First-principles data

We ran derived from our DFT code (r²SCAN) and from the RPA on formation and cohesion (on PBE's orbitals) on KCaLaH6 in P-6 and found that its RPA correction to E_form is 0.06 eV atom⁻¹.
When PdH in Fm-3m is calculated with derived from ABINIT (r²SCAN) and from the RPA on formation and cohesion (on PBE's orbitals), the RPA correction to E_form is 0.04 eV atom⁻¹.
We ran derived from our DFT code (r²SCAN) and from the RPA on formation and cohesion (on PBE's orbitals) on NiSrH₃ in Pm-3m and found that its RPA correction to E_form is 0.09 eV atom⁻¹.